formula & system & method & remark & vertical displacement of Si(OH)2 at 183.05 fs [Å] & vertical displacement of Si(OH)2 at 254.7 fs [Å] & vertical displacement of Si(OH)2 at 310.47 fs [Å] \\
\hline
α-quartz SiO2(0001) with 9.7 geminal silanols per nm² & recoil ejection of Si(OH)2 from the surface, kick along the outward normal to the group Si(OH)2 as a whole, which has 2 Si-O bonds to the surface and whose Si lies 1.00 Å below the highest atom, 1.44 nm² cell at 0 K, one trajectory after a recoil of 17.04 eV & r²SCAN molecular dynamics & may be off, as the trajectory didn't conserve energy well & 3.51 & 4.00 & 4.51 \\